r2SCAN+rVV10 run on clean Ir(100) surface after uptake of 13.6 I atoms/nm², reaction 1/2 I2(g) → I(surface), 1.18 nm² cell (remark: this method missed its lab check; a rebuilt layer, which a real surface needn't reach) finished: average reaction energy from zero to this coverage = -1.28 eV, mean energy change of the reaction on going from 10.2 nm⁻² to this coverage = -0.49 eV
ωB97M-V//ωB97X-D3(BJ) run on gas-phase fragmentation of precursor ion WF₅(NiPr₂)⁺ to product ion WF₅⁺ and neutral NiPr₂ (remark: not checked against measurements; the ion is at best metastable) finished: fragmentation energy at 0 K = 3.21 eV
r2SCAN run on PtSi (Pnma), (001) slab, MnP-type structure, axes b < a < c, 17.9 Å slab, cut between atomic planes 0.98 Å apart, with Si outermost on both sides, reconstructed in a cell of 5.61 × 7.22 Å, on one of the slab's two faces, for the Si atom 0.20 Å below the outermost atom (remark: in r2SCAN the structure is unstable, or nearly so, even before it's strained) finished: q_Bader = 0.78 e, minimum Si–Pt separation (smallest of its 2 different values) = 2.504 Å, nearest-neighbor Si–Pt distance (larger of 2 distinct values) = 2.515 Å
r2SCAN ΔSCF run on amorphous In-Zn-O with In:Zn = 2:1, nearest metal to an H on metal at an O vacancy holding two H (charge 0) (remark: not checked against measurements; a learned potential made the glass; some sites aren't minima in HSE06; some sites include a lasting rearrangement of the glass) finished: In 3d XPS binding-energy shift from the element's average in the defect-free film (mean over 12 In-occupied sites) = -0.06 eV, minimum In 3d core-level shift (CLS) across 12 In sites, referenced to the mean In binding energy in the defect-free film = -0.55 eV, shift in In 3d core-electron binding energy (ΔCEBE) from the In average of the film without defects, maximum of 12 indium sites = 0.22 eV, dispersion (1 s.d.) of indium 3d core-level shifts among the 12 such sites occupied by indium = 0.26 eV, average In 3d BE shift for the 6 sites with 4 O and 1 H nearest neighbors (vs. the In mean in the defect-free film) = 0.07 eV, average In 3d BE shift for the 5 sites with 5 O and 1 H nearest neighbors (vs. the In mean in the defect-free film) = -0.27 eV
DD-PBE0 run on self-trapped holes (a peroxide at charge +2) in amorphous InGaZnO4 (cooled at 270 K/ps), Fermi level at the conduction band minimum, against the perfect film (remark: a learned potential made the glass; not checked against measurements, and a related check on crystals missed) finished: site standard deviation of E_f(q = +2) at EF = VBM = 0.39 eV
collision-limit rate theory on r2SCAN-D4//ωB97X-D3(BJ) run on homogeneous gas reaction in which TaH₂(CH₃)Cl₂ and AlH₃ swap ligands to yield TaH₃Cl₂ and AlH₂(CH₃) (remark: not checked against measurements; no saddle was found, and the real rate may be far lower; the pair may be trapped as a complex) finished: upper limit to log₁₀ k at 100 °C (high-pressure limit, k in cm³ molecule⁻¹ s⁻¹) = -9.4, upper limit to log₁₀ k at 200 °C (high-pressure limit, k in cm³ molecule⁻¹ s⁻¹) = -9.4, upper limit to log₁₀ k at 300 °C (high-pressure limit, k in cm³ molecule⁻¹ s⁻¹) = -9.3, upper limit to log₁₀ k at 400 °C (high-pressure limit, k in cm³ molecule⁻¹ s⁻¹) = -9.3
PBEsol run on wurtzite InN (P6₃mc), vanadium-for-indium substitution, charge +2 (remark: from a small supercell, whose images affect the defect strongly) finished: minimum vanadium–nitrogen separation r_min = 1.84 Å, vanadium–nitrogen separation for the 2nd through 4th closest neighboring nitrogen atoms = 1.87 Å
r2SCAN+rVV10 run on one Cd atom on a free-standing 1H-WSe₂ sheet with an O impurity on one Se site of the upper surface (remark: not checked against measurements) finished: penetration barrier from above, relative to the landing site = 5.71 eV, activation energy for passing through the sheet from below, starting from the landing site = 5.48 eV
HSE06 ΔSCF run on SiO₂ on the (001) surface of relaxed Si₀.₇₅Ge₀.₂₅, O atom (bonded to 2 Si at 1.59 to 1.66 Å with an angle of 132°; 3.4 Å from the defect's centre; 1.3 Å into the amorphous SiO2 from the interface) at a Ge dangling bond (backed by three Si) (charge -1; 0.4 Å into the Si0.75Ge0.25 from the interface) in a stack (remark: atoms' shifts narrowly missed their lab check; one small model of the interface; the alloy is an ordered stand-in) finished: XPS binding-energy shift of O 1s from the same atom's defect-free value = -0.78 eV
PBEsol run on polar Pca2₁ ZrO₂ with cation-site fractions of 3.12% Si and 3.12% Ce, stress-free, one quasi-random Zr30SiCeO64 cell, uniform polarization reversal with oxygen crossing the cation planes, through Pbcm (remark: not checked against measurements) finished: polarization switching barrier = 143.8 meV per formula unit, energy difference between the reversed and initial states at fixed dopant positions = 1.5 meV per formula unit, Ps = ΔP/2 along the c axis = 73.0 μC cm⁻²
HSE06 on r2SCAN+rVV10 geometries run on rocksalt CaO with 8 Ca replaced by Be in a supercell of 16 formula units, one quasi-random cell, stress-free, space group P1 (remark: not checked against measurements; the rock-salt cell is probably only metastable; the rock-salt cell is partly reconstructed) finished: theoretical band gap Eg = 5.38 eV
harmonic transition-state theory on RPBE//rev-vdW-DF2 run on the reaction SiI2N(CH3)2* → N(CH3)2* + SiI2* on Mo/Si-terminated tetragonal MoSi2(110) (remark: the barrier may be far too high, as the path may not begin at the reactant's lowest pose) finished: log10 of the reverse reaction rate per site in s⁻¹ at unit coverages and 300 °C = 4.9
RPBE run on Mg at the Σ7 (321)[-111] symmetric tilt grain boundary in fcc Rh, one solute atom per 0.81 nm² (remark: the same calculation in r2SCAN missed its lab check) finished: min E_seg vs. substitutional solute in bulk Rh (E_seg < 0: segregation favored) = -0.19 eV
r2SCAN run on oxygen-doped SiGe (F-43m) with a dopant concentration of 7.3×10²⁰ atoms/cm³ (3.12% of the silicon replaced), ordered alloy, periodic array of neutral dopants, at the undoped r2SCAN lattice, site symmetry 3m, no spin-orbit coupling (remark: not checked against measurements; another form is close in energy, and other methods may prefer it) finished: theoretical mean energy of the in-gap dopant band (VBM = 0) = 0.70 eV, theoretical lower edge of the in-gap impurity band relative to the VBM = 0.26 eV, theoretical upper edge of the in-gap impurity band relative to the VBM = 0.86 eV, occupied fraction of the impurity-derived gap states = 0.0 %, weight of the in-gap impurity states on the O site = 5 %, degree of localisation of the in-gap impurity band on the atoms neighbouring O = 44 %
PBEsol + defect scattering theory run on Al3Lu (Pm-3m), interstitial C next to a vacancy of Lu (remark: not checked against measurements) finished: residual resistivity per atomic percent in the dilute limit = 21.0 μΩ cm per at.%
HSE06 run on Cl on S's site beside Cl on S's site in the same plane in free-standing monolayer 2H-MoS2 (remark: the spin is unsure; such sites, shapes and spins missed their lab check) finished: μ_spin, net, at charge -1 = 3 μ_B